First-principles data

β-diniobium nitride, -2.4% biaxial strain in the (0001) plane by PBEsol -> strain normal to the (0001) plane 2.104 %
Cu2GaAlTe4 (space group I-4, tetragonal), -1.2% uniaxial strain along [100] by PBE+D3(BJ) -> hole mass (harmonic mean over directions) 0.127 m_e
Y2ScInN4 (space group R-3m, rhombohedral) by PBE -> volume 13.5 Å³/atom
RuNiCuAl3 (space group P4mm, tetragonal) by PBEsol -> density 6.649 g/cm³, mean distance to the nearest neighbour 2.524 Å, lattice constant a 2.967 Å, lattice constant c 8.633 Å, mean distance from the Ru site to its 14 nearest neighbours 2.711 Å
ordered Hf1.5Zr1.5O (space group C2, monoclinic) by PBEsol -> longest distance from O to its first shell of neighbours 2.262 Å
TiHfCN (space group P4/mmm, tetragonal) by PBE -> lattice constant a 3.182 Å, lattice constant c 4.409 Å, density 9.385 g/cm³, mean distance to the nearest neighbour 2.205 Å
ordered Mg0.5Zn0.5Te (space group R3m, rhombohedral) by BLYP -> lowest optical phonon at the zone centre (negative if imaginary) 49.32 cm⁻¹
Zr6AlSiC4 (space group P-6m2, hexagonal) by r2SCAN+rVV10 -> density of states within about 0.4 eV of the Fermi level 0.267 states/eV per atom
Cd3Zn3SSe5 (space group P3m1, trigonal) by optB88-vdW -> volume 26.2 Å³/atom
PbSi5C3Ge3 (space group Cm) by LDA -> density of states within about 0.4 eV of the Fermi level 0.188 states/eV per atom
InAlPSb (space group P3m1, trigonal), +1.5% biaxial strain in the (11-20) plane by PET-OMAD-S (machine-learned potential) -> lowest optical phonon at the zone centre (negative if imaginary) 48.38 cm⁻¹
Si2NbTa2C5 (space group Imm2) by PBE -> calculated band gap 0.00 eV